Q: What does rSCAN give for zinc-blende ZnSe in F-43m (started as zinc blende) (remark: doubtful: it includes the strain energy of another functional's geometry)?
A: The relative energy (rocksalt phase = 0) is -334.6 meV/atom.

Q: What does RPA@r2SCAN give for cubic BiTe (bismuth monotelluride) in F-43m, cubic?
A: The relative energy (rocksalt phase = 0) is 367.5 meV/atom.

Q: What does MS-B86bl give for hexagonal KAt (potassium astatide) in P6_3/mmc, hexagonal?
A: The relative energy (rocksalt phase = 0) is 25.72 meV/atom.

Q: What does HSE give for rock-salt mercuric selenide (I4/mmm before relaxation) (remark: doubtful: it includes the strain energy of another functional's geometry)?
A: The relative energy (rocksalt phase = 0) is -0.010 meV/atom.

Q: What does HSE give for hexagonal TiC (titanium monocarbide) in P-6m2, hexagonal (remark: doubtful: it includes the strain energy of another functional's geometry)?
A: The relative energy (rocksalt phase = 0) is 776.5 meV/atom.

Q: What does DFT-LDA give for hexagonal YSe (yttrium monoselenide) in P6_3mc, hexagonal (remark: doubtful: it includes the strain energy of another functional's geometry)?
A: The relative energy (rocksalt phase = 0) is 618.3 meV/atom.

Q: What does MACE-MPA-0 (machine-learned potential) give for NaCl-type mercury oxide (I4/mmm before relaxation)?
A: The relative energy (rocksalt phase = 0) is 0.00 meV/atom.